First-principles data

formula	symmetry	system	functional	quadrupole coupling eQVzz/h of ²³Na [MHz]	net spin on the atom (in its Voronoi cell) [electrons]
cubic indium monophosphide	F-43m	Na_In, charge -1, spin 1/2, about C3v symmetry, nucleus: Na with 4 P at 2.66 to 2.79 Å, part of the defect, 2.79 Å from the atom with the most spin	r2SCAN on HSE06 geometries	2.36	0.050